First-principles data

intermetallic Y₂PdAg (space group P4/mmm, #123)
functional: PET-MAD-S 1.6 (machine-learned potential)
volume per atom: 23 A^3/atom

iron aluminum silicide (Fe₅Al₄Si) (space group P4/mmm, #123)
functional: PBEsol
density of electronic states g(E) within roughly 0.2 eV on either side of the Fermi level: 1.014 states/eV per atom
spin polarization around the Fermi energy: -56.25 %
arithmetic mean of the Voigt and Reuss shear moduli: 119.5 GPa
Young's modulus (Voigt–Reuss–Hill average): 299.4 GPa
c11: 315.0 GPa
c12: 152.5 GPa